Simulation summary

gas-phase dissociative electron attachment e⁻ + TeMePh → TePh + CH3⁻ by PBE0-D3(BJ)//ωB97X-D3(BJ) (remark: not checked against measurements) -> thermodynamic threshold (T = 0 K) 2.21 eV
β-Si$_{3}$N$_{4}$(0001) with 6.0 × 10¹⁴ F/cm² and 6.0 × 10¹⁴ NH/cm², etch step (*N)2SiF2 + HCl(g) → (*N)SiClF2 + *NH (HCl breaking the Si-N back bond; once the site has reacted with 1 HF; the site also has a dative bond to *NH2), lateral cell size: 1.50 nm² by r²SCAN+rVV10 (remark: this method missed its lab check on barriers) -> activation energy from the adsorbed state 2.28 eV, relative TS energy (separated reactants = 0) 1.92 eV
monoclinic HfO$_{2}$(001) slab confined between the (001) faces of two Ti$_{3}$AlC electrodes, Si on Ti's site (in the electrode's outer plane; nearest its centre are Si at 0.0 Å, C at 2.0 Å and Ti at 2.7 Å) in a stack by PBEsol on r²SCAN geometries (remark: atoms' shifts narrowly missed their lab check; one small model of the interface; atoms move off their sites; the stack's own moments are left out) -> initial-state Ti 2p XPS shift produced by the defect at a single atomic site 3.8 Å from its center -0.06 eV, initial-state Ti 2p XPS shift produced by the defect at a single atomic site 3.9 Å from its center -0.02 eV, initial-state O 1s XPS shift produced by the defect at a single atomic site 4.0 Å from its center 0.04 eV
reaction Ru(dmpd)2* → Ru(dmpd)* + dmpd* on Ru(0001) precovered with 1.3 dmpd per nm², 1.59 nm² cell, dmpd: 2,4-dimethylpentadienyl by optB88-vdW//rev-vdW-DF2 (remark: the same calculation in rev-vdW-DF2 missed its lab check on clean surfaces' barriers; any barrier to entering the layer is left out; the saddle is mainly another motion than the bond's breaking) -> apparent activation barrier, referenced to the gas-phase reactant -0.03 eV
B/P co-doped amorphous silica (3 B and 2 P per 14 Si, Si$_{28}$B$_{6}$P$_{4}$O$_{75}$ supercell), reaction P-O + H2S → P-SH + H-O of one molecule with one P-O bond, one reaction site chosen for a low transition state: 1.58 Å bond, attacked P 4-fold coordinated by O, leaving O linked to 1 P and 1 Si at 131° from the bond by PBE0-D3(BJ) on r²SCAN+rVV10 geometries (remark: the glass is a bond-switching model) -> calculated E$_{LUMO}$ − E$_{HOMO}$ at Γ for the starting cell without the molecule 7.73 eV, calculated E$_{g}$(Γ) of the cell in the reactant complex 6.48 eV, calculated zone-centre energy gap of the cell at the product geometry 7.21 eV
amorphous gallium-zinc oxide (2:1 Ga:Zn), O atom (bonded to 1 Ga and 2 Zn; 2.99 Å from the defect) at an O vacancy holding one H (charge -1; as H on metal; the missing O was bonded to 2 Ga and 1 Zn; nearest metals Ga at 1.6 Å, Zn at 1.8 Å, Ga at 3.1 Å, Zn at 3.4 Å and Ga at 3.5 Å) by HSE06 on r²SCAN geometries (remark: such values missed their lab check; a learned potential made the glass; metals trap two of the electrons) -> ¹⁷O C_Q 5.20 MHz
nickel monoaluminide (No. 221), free-standing [110] NW (diameter 1.94 nm), 102 atoms per unit cell, composition Al$_{51}$Ni$_{51}$, T = 300 K, transport along the wire axis by r2SCAN (remark: not checked against measurements) -> ballistic conductance G$_{b}$ with E$_{F}$ shifted by -0.2 eV 22.3 G₀, ballistic conductance G$_{b}$ with E$_{F}$ shifted by -0.1 eV 22.9 G₀, ballistic conductance G$_{b}$ with E$_{F}$ shifted by +0.1 eV 21.5 G₀, ballistic conductance G$_{b}$ with E$_{F}$ shifted by +0.2 eV 23.1 G₀
sphalerite (zinc(II) sulfide), interstitial Ge (Ge$_{\mathrm{i}}$), at the lowest point of the migration energy curve by DD-r²SCAN (remark: a rival form or path lies close; not checked against measurements) -> lowest eigenvalue of the elastic dipole tensor in charge state 0 (positive for lattice expansion) 13.6 eV, intermediate principal elastic dipole component, charge 0 (sign convention: positive = expansive) 13.6 eV, elastic dipole tensor, max. principal value (q = 0, > 0 for expansion) 20.5 eV
amorphous indium-zinc oxide (2:1 In:Zn), Zn atom (bonded to 4 O at 2.01 to 2.08 Å), non-defective cell, melt-quench realization 5 by LAK on r²SCAN geometries (remark: such values missed their lab check; a learned potential made the glass) -> ⁶⁷Zn quadrupolar coupling constant C_Q 19.8 MHz
amorphous mixed oxide of indium, gallium and zinc in the atomic proportions 1:1:2, O atom (bonded to 2 Ga and 1 Zn; 3.12 Å from the defect) at interstitial H (charge -1; as H on metal; nearest metals Zn at 1.7 Å, Ga at 1.7 Å, Zn at 2.6 Å, Ga at 3.2 Å and In at 3.3 Å) by r2SCAN (remark: not checked against measurements; a learned potential made the glass; usually not the lowest form at this charge; includes a lasting rearrangement of the glass; without the cell's charged background, about 0.2 eV higher per unit of positive charge; with the core hole its sign may differ) -> initial-state contribution to the O 1s binding energy shift from the average over O atoms in the defect-free film -0.12 eV, initial-state ΔBE(O 1s) vs. the same atom without the defect -0.25 eV
NH$_{2}$ on a fluorinated monoclinic ZrO$_{2}$(001) slab with 7.5 F in bridging sites per nm², 0.93 intact molecules per nm² by HSE06-D3//r²SCAN+rVV10 (remark: not checked against measurements) -> adsorbate binding energy E$_{b}$ (more negative = stronger binding) -1.19 eV
NbP (I41md), NbAs-type structure, in tension along [001], other stresses relaxed by PBEsol -> true tensile stress at 30% strain 36.4 GPa, true tensile stress at 32.5% strain 37.2 GPa, true tensile stress at 35% strain 37.3 GPa, true tensile stress at 37.5% strain 36.6 GPa, true tensile stress at 40% strain 30.8 GPa